Compound, Space group, System, Method, net spin moment [μB/atom]
Fe3NiP2, Pmn21, -, WC, 0.65
FeCo2 (11-20) surface, P-6m2, slab thickness = 4.9 Å, r²SCAN, 2.23
HfVO4, Cmmm, -, GGA-PBEsol, 0.17
TiCrCl6, R3, "two-dimensional (2D) nanosheet, thickness of 2 layers", rev-vdW-DF2, 0.50